Computed values

Q: What does DFT (PBEsol) give for perovskite-phase SrZrO3 (Pnma, relaxed to zero stress, pseudocubic a ≤ b ≤ c, monodomain, T = 0 K, strain held fixed)?
A: The lowest principal static k-value is 35.0, the intermediate principal static dielectric constant is 37.3 and the static relative permittivity εr (maximum principal value) is 39.5.

Q: What does r²SCAN-D4//ωB97X-D3(BJ) give for the gas-phase ion-pair formation e⁻ + Nb(NEt2)3 → Nb(NEt2)2⁻ + NEt2⁺ (rearranged) + e⁻ (remark: not checked against measurements)?
A: The 0 K thermochemical limit for the reaction is 8.16 eV.